[DFT-r2SCAN] Cd4ZnSeTe4 (010) [Cm, No. 8], 6.7 Å thick layer: electron affinity χ = 3.63 eV
[DFT-PBEsol] SrBeSbH (11-20) [P3m1, No. 156], 12.6 Å thick layer: electron affinity χ = 3.30 eV
[DFT-PBEsol] AgAsO3 (10-11) [R-3, No. 148], 12.4 Å thick layer: electron affinity χ = 5.53 eV
[DFT-r2SCAN] Ag2HgSnS3Te [Cm], (010) surface, 8.2 Å film: electron affinity χ = 4.45 eV